With PBEsol, we obtain for a neutral vacant Nb site (site 3 of 3) in V2Nb3C2N3 [P3m1] (supercell of 40 atoms) an average DOS within approximately ±0.4 eV of the Fermi level of 0.456 states/eV per atom.
With r2SCAN, we obtain for SnGe11 [Pm] an average DOS within approximately ±0.4 eV of the Fermi level of 0.038 states/eV per atom.
With r2SCAN, we obtain for a Re atom occupying a Fe lattice site in tetragonal FeSi2 (substitution level 1/8) an average DOS within approximately ±0.4 eV of the Fermi level of 0.282 states/eV per atom.
With HSE06, we obtain for a Sb atom occupying a Sn lattice site in SnZn2Ru4Ge [P4/mmm] (substitution level 1/4) an average DOS within approximately ±0.4 eV of the Fermi level of 0.619 states/eV per atom.
Calculations on a neutral Cu-on-Co antisite defect in AlCuCo [P21/m] (supercell of 24 atoms) with rMS-RPBEl yield an average DOS within approximately ±0.4 eV of the Fermi level of 0.469 states/eV per atom, an electron spin polarization in an energy window around EF of -40.56 %, a total spin moment per cell of 10.82 μ_B and a maximum local spin moment of 1.666 μ_B.
With PBEsol, we obtain for Ga4Ti2Dy [I4/mmm] an average DOS within approximately ±0.4 eV of the Fermi level of 1.452 states/eV per atom, an electron spin polarization in an energy window around EF of -43.04 % and a maximum local spin moment of 4.745 μ_B.
Calculations on Al10Cu2Pt3 [I4/mmm] with HSE06 yield an average DOS within approximately ±0.4 eV of the Fermi level of 0.310 states/eV per atom.
Calculations on a P atom occupying a S lattice site (site 4 of 7) in ZrHf3S7Te [P3m1] (substitution level 1/28) with HSE06+D3(BJ) yield an average DOS within approximately ±0.4 eV of the Fermi level of 0.124 states/eV per atom.
With vdW-DF2, we obtain for a Cu atom occupying a Zn lattice site (site 2 of 2) in Zn3NiZr4 [P4/mmm] (substitution level 1/12) an average DOS within approximately ±0.4 eV of the Fermi level of 0.833 states/eV per atom.
With r2SCAN, we obtain for a neutral vacant N site in Al2Ti5C2N [R-3m] (supercell of 40 atoms) an average DOS within approximately ±0.4 eV of the Fermi level of 0.435 states/eV per atom.
With r2SCAN+rVV10, we obtain for As substituting for Ge (6-fold site) in Ni3Ge2 [P2/c] (1 in 12) an average DOS within approximately ±0.4 eV of the Fermi level of 0.483 states/eV per atom.
With HSE06, we obtain for a Fe atom occupying a vanadium lattice site (site 1 of 7) in MnV15 [Cmmm] (substitution level 1/30) an average DOS within approximately ±0.4 eV of the Fermi level of 0.865 states/eV per atom.
Calculations on a Rh atom occupying a Pt lattice site in Al3CuNi3Pt [P4mm] (substitution level 1/4) with TM yield an average DOS within approximately ±0.4 eV of the Fermi level of 0.443 states/eV per atom.
Calculations on an As atom occupying a Sb lattice site in Y4SiSb2 [I-42d] (substitution level 1/8) with r2SCAN yield an average DOS within approximately ±0.4 eV of the Fermi level of 0.767 states/eV per atom.
Calculations on Nb substituting for Ta in LiBa3Ta2O9 [P-3m1] (1 in 6) with PBEsol yield an average DOS within approximately ±0.4 eV of the Fermi level of 0.647 states/eV per atom.
Calculations on Co2RhFe [I-4m2] with PBEsol yield an average DOS within approximately ±0.4 eV of the Fermi level of 1.455 states/eV per atom, an electron spin polarization in an energy window around EF of -6.77 % and a maximum local spin moment of 2.510 μ_B.